{"formula": "layer of SiO₂ on top of Si₃N₄", "case": "N atom (bonded to 2 Si at 1.62 to 1.65 Å with an angle of 140°; 3.2 Å from the defect's centre; 2.5 Å into the amorphous Si3N4 from the interface) at a Si dangling bond (backed by two N and one O) (charge -1; 0.2 Å into the amorphous Si3N4 from the interface) in a stack", "xc": "r2SCAN ΔSCF on HSE06 geometries", "remark": "atoms' shifts narrowly missed their lab check; one small model of the interface", "N 1s chemical shift relative to the same atom in the absence of the defect [eV]": -2.50}
{"formula": "α-cristobalite SiO₂(101) surface with 4.9 single silanol groups per nm²", "case": "N atom (in C8H26N4Zr; bonded to H, 2 C and Zr; donating an H bond to O) of reacted Zr(NMe2)4 (turned into C8H26N4Zr (with H2 from the slab, on O)), coverage = 0.61/nm2", "xc": "r2SCAN ΔSCF on r2SCAN+rVV10 geometries", "remark": "not checked against measurements; other products may be lower", "ΔBE(N 1s) relative to N bound to 2 C and Zr in Zr(NMe2)4(g) [eV]": 1.78, "initial-state effect on the N 1s XPS shift from N bound to 2 C and Zr in the free Zr(NMe2)4 molecule [eV]": 1.93, "final-state (screening) part of the N 1s shift (relative to N bonded to 2 C and Zr in gaseous Zr(NMe2)4) [eV]": -0.15}
{"formula": "wurtzite AlN", "sg": "P63mc", "case": "Re on Al's site, charge 0, atom: N with 3 Al at 1.87 to 1.88 Å and 1 Re at 2.01 Å, 2.0 Å from the defect", "xc": "HSE06 ΔSCF on r2SCAN geometries", "remark": "such values missed their lab check", "N 1s binding energy shift with respect to the pristine bulk [eV]": 0.07}
{"formula": "bare monoclinic HfO2(-111)", "case": "N atom (bonded to 2 C and Hf; one of 2 alike) of intact adsorbed Hf(NEtMe)4, coverage 0.76 per nm²", "xc": "PBEsol ΔSCF on r2SCAN+rVV10 geometries", "remark": "not checked against measurements", "nitrogen 1s core-level shift (CLS) from the N site with 2 C and one Hf as nearest neighbours in an isolated Hf(NEtMe)4 molecule [eV]": -0.51}
{"formula": "clean NiAl(110)", "case": "N atom (bonded to N, and to Al and 2 Ni of the surface) of intact adsorbed N2O, coverage = 1.08/nm2", "xc": "RPBE ΔSCF on r2SCAN+rVV10 geometries", "remark": "not checked against measurements; at best metastable, as a reacted form is lower", "N 1s XPS BE shift (ref. N bonded to N in N₂O gas, adsorbate-free surface WF added) [eV]": -5.57}
{"formula": "clean MgO(100)", "case": "N atom (bonded to 2 H and C, and to Mg of the surface) of intact adsorbed aniline, coverage = 0.71/nm2", "xc": "r2SCAN ΔSCF on r2SCAN+rVV10 geometries", "remark": "not checked against measurements", "N 1s core-level shift with respect to N bound to 2 H and C in gaseous aniline [eV]": -0.14, "initial-state part of the N 1s shift (relative to N bonded to 2 H and C in gaseous aniline) [eV]": 0.84, "final-state (screening) part of the N 1s shift (relative to N bonded to 2 H and C in gaseous aniline) [eV]": -0.98}
{"formula": "Si₃N₄/Al₀.₂₅Ga₀.₇₅N structure with polar interfaces", "case": "N atom (bonded to 3 Si at 1.65 to 1.76 Å; 3.0 Å from the defect's centre; 5.5 Å into the amorphous Si3N4 from the interface at the metal face (0001) of Al0.25Ga0.75N) at an N vacancy (charge +1; 3.4 Å into the amorphous Si3N4 from the interface at the metal face (0001) of Al0.25Ga0.75N) in a stack", "xc": "r2SCAN ΔSCF on HSE06 geometries", "remark": "atoms' shifts narrowly missed their lab check; one small model of the interface", "N 1s chemical shift relative to the same atom in the absence of the defect [eV]": 0.06}
{"formula": "bare Cu(111) slab", "case": "N atom (in FN; bonded to F, and to 3 Cu of the surface) of reacted NF3 (split into FN (on Cu) and 2 × F (on Cu)), coverage = 1.14/nm2", "xc": "r2SCAN ΔSCF on r2SCAN+rVV10 geometries", "remark": "not checked against measurements; other products may be lower", "shift in N 1s core ionisation energy (binding energy plus adsorbate-free surface work function) relative to nitrogen attached to 3 F in NF₃ gas [eV]": -11.46, "initial-state N 1s CLS vs N bonded to 3 F in NF₃(g), after adding Φ of the adsorbate-free surface [eV]": -5.54, "core-hole relaxation component of the nitrogen 1s binding energy shift relative to N bonded to 3 F in an isolated NF₃ molecule, vacuum-aligned by adding the work function of the adsorbate-free slab [eV]": -5.92}
{"formula": "(0001) Al₀.₂₅Ga₀.₇₅N capped with Al₂O₃", "case": "N atom (bonded to 1 H at 1.02 Å and 3 Al at 1.92 to 1.93 Å; 1.1 Å into the Al0.25Ga0.75N from the interface at the N face (000-1) of Al0.25Ga0.75N) in a stack", "xc": "HSE06 ΔSCF", "remark": "atoms' shifts narrowly missed their lab check; one small model of the interface; the glass has partly ordered", "ΔBE(N 1s) vs. the Al₀.₂₅Ga₀.₇₅N interior mean [eV]": 0.73}
{"formula": "wurtzite GaN", "sg": "P6₃mc", "case": "hydrogen interstitial defect adjacent to zinc on the gallium site, charge 0, atom: N with 1 H at 1.02 Å and 3 Ga at 1.95 Å, 1.0 Å from the defect", "xc": "HSE06 ΔSCF on r2SCAN geometries", "remark": "such values missed their lab check", "N 1s binding energy shift with respect to the pristine bulk [eV]": 0.88}
{"formula": "Si₃N₄ layer on the (001) surface of silicon", "case": "N atom (bonded to 3 Si at 1.70 to 1.73 Å; 3.8 Å into the amorphous Si3N4 from the interface) in a stack", "xc": "PBEsol ΔSCF on HSE06 geometries", "remark": "atoms' shifts narrowly missed their lab check; one small model of the interface", "N 1s binding energy shift relative to the average inside the amorphous Si₃N₄ [eV]": -0.38, "N 1s binding energy shift without final-state screening, measured from the average line inside the amorphous Si₃N₄ [eV]": -0.53, "N 1s binding-energy shift due to final-state effects (reference: average line inside the amorphous Si₃N₄ film) [eV]": 0.15}
{"formula": "bixbyite In₂O₃", "case": "tungsten on the indium site adjacent to nitrogen on the oxygen site, charge +2, on the In site with 6 O at 2.13 to 2.23 Å, atom: N with 1 W at 1.80 Å and 3 In at 2.32 to 2.39 Å, part of the defect", "xc": "HSE06 ΔSCF on r2SCAN geometries", "remark": "such values missed their lab check", "N 1s core-level binding energy shift relative to substitutional N on the O site in charge state -1 [eV]": 2.47}
{"formula": "clean Si(100)-p(2×2) with buckled dimers", "case": "N atom (in C8H24N4Ta; bonded to 2 C and Ta, and to Si of the surface) of reacted Ta(NMe2)5 (split into C6H18N3Ta (on Si) and 2 × C2H6N (on Si)), coverage = 0.85/nm2", "xc": "r2SCAN ΔSCF on r2SCAN+rVV10 geometries", "remark": "not checked against measurements; other products may be lower", "core-level N 1s binding-energy shift (relative to N bonded to 2 C and Ta in gaseous Ta(NMe2)5, the mean over its unlike such atoms) [eV]": 1.24, "initial-state part of the N 1s shift (relative to N bonded to 2 C and Ta in gaseous Ta(NMe2)5, the mean over its unlike such atoms) [eV]": 2.78, "final-state (screening) part of the N 1s shift (relative to N bonded to 2 C and Ta in gaseous Ta(NMe2)5, the mean over its unlike such atoms) [eV]": -1.54}
{"formula": "SiO₂/GaN structure with polar interfaces", "case": "N atom (bonded to 4 Ga at 1.92 to 1.99 Å; 2.4 Å from the defect's centre; 6.0 Å into the GaN from the interface at the N face (000-1) of GaN) at interstitial H (charge -1; 4.6 Å into the GaN from the interface at the N face (000-1) of GaN) in a stack", "xc": "r2SCAN ΔSCF on HSE06 geometries", "remark": "atoms' shifts narrowly missed their lab check; one small model of the interface", "N 1s core-level shift relative to the mean binding energy inside defect-free GaN [eV]": -0.53}
{"formula": "Si3N4 on the polar faces of GaN", "case": "N atom (bonded to 2 Si at 1.60 to 1.62 Å with an angle of 144°; 2.8 Å from the defect's centre; 3.5 Å into the amorphous Si3N4 from the interface at the Ga face (0001) of GaN) at an N vacancy (charge -1; 5.1 Å into the amorphous Si3N4 from the interface at the Ga face (0001) of GaN) in a stack", "xc": "PBEsol ΔSCF on HSE06 geometries", "remark": "atoms' shifts narrowly missed their lab check; one small model of the interface; includes a wider rearrangement of the stack", "N 1s chemical shift relative to the same atom in the absence of the defect [eV]": -2.48, "initial-state contribution to the N 1s core-level shift relative to the same atom without the defect [eV]": -2.11, "final-state contribution to the N 1s core-level shift relative to the same atom without the defect [eV]": -0.37}
{"formula": "4H-SiC", "case": "phosphorus on the silicon site adjacent to nitrogen on the carbon site, 4H polytype, charge 0, on the C site with 4 Si at 1.88 to 1.90 Å and the Si site with 4 C at 1.88 to 1.89 Å, atom: N with 3 Si at 1.78 Å, part of the defect", "xc": "r2SCAN ΔSCF", "remark": "such values missed their lab check", "N 1s core-level binding energy shift relative to substitutional N on the C site in charge state +1 [eV]": -1.88, "initial-state N 1s binding-energy shift with respect to the N_C defect with charge +1 [eV]": -2.08, "core-hole screening contribution to the N 1s binding-energy shift with respect to substitutional N_C with charge +1 [eV]": 0.20}
{"formula": "bare Rh(111)", "case": "N atom (bonded to 2 C and Zr, and to Rh of the surface; one of 3 alike) of intact adsorbed Zr(NMe2)4, coverage 1.01 per nm²", "xc": "PBEsol ΔSCF on r2SCAN+rVV10 geometries", "remark": "not checked against measurements", "ΔBE(N 1s) vs. N bonded to 2 C and Zr in Zr(NMe2)4(g), after adding the work function Φ of the adsorbate-free surface [eV]": 0.90}
{"formula": "amorphous Al₂O₃ with a surface fluorine density of 7.2 nm⁻²", "case": "N atom (bonded to H and 2 C, and to Al of the surface) of intact adsorbed HNMe2, coverage = 0.90/nm2", "xc": "PBEsol ΔSCF on r2SCAN+rVV10 geometries", "remark": "not checked against measurements; one small patch, and a learned potential made the glass; the surface is metastable, as it has a lower form", "core-level N 1s binding-energy shift (relative to N bonded to H and 2 C in gaseous HNMe2) [eV]": 2.31}
{"formula": "HfSiO4", "sg": "I41/amd", "case": "N on O's site next to interstitial H, charge 0, atom: N with 1 H at 1.03 Å, 1 Si at 1.70 Å and 2 Hf at 2.17 to 2.29 Å, part of the defect", "xc": "HSE06 ΔSCF on r2SCAN geometries", "remark": "such values missed their lab check", "N 1s core-level binding energy shift relative to substitutional N on the O site in charge state -1 [eV]": 2.28}
{"formula": "bare Ir(111) slab", "case": "N atom (in H3NSi3; bonded to 3 Si, and to Ir of the surface) of reacted trisilylamine (split into H3NSi3 (on Ir) and 6 × H (on Ir)), coverage = 0.98/nm2", "xc": "RPBE ΔSCF on r2SCAN+rVV10 geometries", "remark": "not checked against measurements; other products may be lower", "shift in N 1s core ionisation energy (binding energy plus adsorbate-free surface work function) relative to nitrogen attached to 3 Si in SiH₃(NSi₂H₆) gas [eV]": -0.95}
{"formula": "β-Si₃N₄", "sg": "P6₃/m", "case": "nitrogen vacancy adjacent to carbon on the nitrogen site, charge 0, on the N site with 3 Si at 1.73 Å and the N site with 3 Si at 1.73 to 1.74 Å, atom: N with 3 Si at 1.70 to 1.75 Å, 2.9 Å from the defect", "xc": "PBEsol ΔSCF on r2SCAN geometries", "remark": "such values missed their lab check", "nitrogen 1s core-electron binding energy minus its value at the same site in the defect-free lattice [eV]": 0.21, "N 1s binding energy minus its site-averaged value in the defect-free lattice [eV]": 0.31}
{"formula": "BN", "sg": "F-43m", "case": "O on N's site, charge -1, atom: N with 3 B at 1.48 to 1.49 Å, 5.4 Å from the defect", "xc": "PBEsol ΔSCF on r2SCAN geometries", "remark": "such values missed their lab check", "N 1s binding energy shift with respect to the pristine bulk [eV]": -2.53}
{"formula": "bare Ru(0001) slab", "case": "N atom (bonded to N and C, and to 2 Ru of the surface) of intact adsorbed benzotriazole, coverage = 0.99/nm2", "xc": "PBEsol ΔSCF on r2SCAN+rVV10 geometries", "remark": "not checked against measurements", "core-level N 1s binding-energy shift (relative to N bonded to N and C in gaseous benzotriazole, after adding the adsorbate-free surface's work function) [eV]": -1.02}
{"formula": "clean RuAl(110)", "case": "N atom (bonded to 2 C and Si) of intact adsorbed SiH(NMe2)3, coverage = 1.00/nm2", "xc": "r2SCAN ΔSCF on r2SCAN+rVV10 geometries", "remark": "not checked against measurements; at best metastable, as a reacted form is lower; the hole is probably overscreened in this small cell; a charge-transfer final state, so the main line may lie higher", "ΔBE(N 1s) vs. N bonded to 2 C and Si in SiH(NMe2)3(g) (adsorbate-free surface work function added) [eV]": 0.66, "final-state (screening) part of the N 1s shift (relative to N bonded to 2 C and Si in gaseous SiH(NMe2)3, after adding the adsorbate-free surface's work function) [eV]": -1.29}
{"formula": "bare, unpassivated (001) surface of the C54 polymorph of TiSi₂", "case": "N atom (bonded to 2 N, and to Si of the surface) of intact adsorbed benzotriazole, coverage = 0.64/nm2", "xc": "r2SCAN ΔSCF on r2SCAN+rVV10 geometries", "remark": "not checked against measurements; the thin slab distorts; the surface is metastable, as it has a lower form", "core-level N 1s binding-energy shift (relative to N bonded to 2 N in gaseous benzotriazole, after adding the adsorbate-free surface's work function) [eV]": -2.83, "initial-state part of the N 1s shift (relative to N bonded to 2 N in gaseous benzotriazole, after adding the adsorbate-free surface's work function) [eV]": 0.07, "final-state (screening) part of the N 1s shift (relative to N bonded to 2 N in gaseous benzotriazole, after adding the adsorbate-free surface's work function) [eV]": -2.90}